DFT results

| Compound | Case | Functional | Remark | log10[uptake rate on W(110) / uptake rate on SiO2] at 150 °C |
|---|---|---|---|---|
| bare tungsten(110) versus amorphous SiO2, OH coverage 4.1 nm⁻² | initial uptake of tricarbonyl(trimethylenemethane)ruthenium with no inhibitor, precursor gas at 10 Pa | transition-state theory on r²SCAN+rVV10 (no better than guessing on published processes) | this method missed its lab check on sticking probabilities; first steps on ideal surfaces, not a film's selectivity; one patch of a glass that a learned potential made; the reference surface relaxed to a lower form; the slab has a lower form; this approach missed its lab check on selectivity; uptake on W(110) may be too high | 7.6 |